magnesium mercury selenide MgHg2Se3 (Imm2, orthorhombic), (100) slab, 6.5 Å film | LDA | ionization energy: 5.64 eV
Rb2ZrCl4Br2 (C2/m), (010) surface, 14.5 Å film | LDA | ionization energy: 7.16 eV